| compound | space group | case | theory | remark | result |
|---|---|---|---|---|---|
| AgIr | P4/mmm | 1 + 1 superlattice | revPBE | doubtful | density of states N(E) averaged over approximately E_F ± 0.4 eV 1.385 states/eV per atom |
| Cu1 Fe1 Ni3 Y1 | P-6m2 | - | DFT (PBEsol) | - | density of states N(E) averaged over approximately E_F ± 0.4 eV 0.860 states/eV per atom; spin polarization ratio near the Fermi energy -41.37 %; maximum atom-resolved spin moment 2.391 Bohr magnetons |
| IrPt | P-6m2 | 3 + 3 superlattice | SCAN | - | density of states N(E) averaged over approximately E_F ± 0.4 eV 1.303 states/eV per atom |
| ordered Mo0.5W0.5GeSi | P4mm | 2:2 superlattice | DFT (PBE) | - | density of states N(E) averaged over approximately E_F ± 0.4 eV 0.189 states/eV per atom |